First-principles data

| Formula | Case | Method | Remark | Result |
|---|---|---|---|---|
| clean TiN(100) surface | surface Ti atom (bonded to H and 5 N; 0.1 Å above the adsorbate-free surface's top heavy atom) beside reacted EtCOOH (split into C3H5O2 (on Ti) and H (on Ti)), at a coverage of 0.86/nm² | RPBE ΔSCF on r2SCAN+rVV10 geometries | its lab check passed, but had no case like this; other products may be lower | core-level Ti 2p3/2 binding-energy shift (relative to the substrate's own line) 0.20 eV |
| clean C54-TiSi2(001) | surface Ti atom (bonded to H and 8 Si, and to C and Ga of the adsorbate; 0.1 Å above the adsorbate-free surface's top heavy atom) beside intact adsorbed GaMe3, at a coverage of 0.64/nm² | r2SCAN ΔSCF on r2SCAN+rVV10 geometries | its lab check passed, but had no case like this; the thin slab distorts; the surface is metastable, as it has a lower form; at best metastable, as a reacted form is lower | core-level Ti 2p3/2 binding-energy shift (relative to the substrate's own line) 0.68 eV; initial-state part of the Ti 2p3/2 shift (relative to the substrate's own line) 1.05 eV; final-state (screening) part of the Ti 2p3/2 shift (relative to the substrate's own line) -0.37 eV |